First-principles data

According to HSE06 on r2SCAN geometries, a Ga atom (bonded to 4 O; to 5 O without the defect; 2.97 Å from the defect) at an O vacancy (charge +2; the missing O was bonded to 1 In and 2 Ga; nearest metals In at 2.1 Å, Ga at 2.2 Å, Ga at 2.4 Å, Ga at 3.0 Å and Ga at 3.7 Å) in amorphous In-Ga oxide (In:Ga = 1:2) (remark: such values missed their lab check; a learned potential made the glass; includes a lasting rearrangement of the glass) has a C_Q (e²qQ/h) of ⁷¹Ga of -17.2 MHz.
At the r2SCAN level, a Ga atom (bonded to 4 O and 1 H; to 4 O without the defect; 1.80 Å from the defect) at an O vacancy with one H 4.0 Å away (charge +1; as H on metal; the missing O was bonded to 1 In and 2 Zn; the metals nearest to the vacant site are Zn at 1.8 Å, In at 2.2 Å, Zn at 2.3 Å, In at 2.8 Å and Ga at 3.1 Å) in amorphous InGaZnO₄ generated with a cooling rate of 270 K/ps (remark: such values missed their lab check; a learned potential made the glass; includes a lasting rearrangement of the glass) shows a C_Q (e²qQ/h) of ⁷¹Ga of -21.5 MHz and a ηQ of 0.65.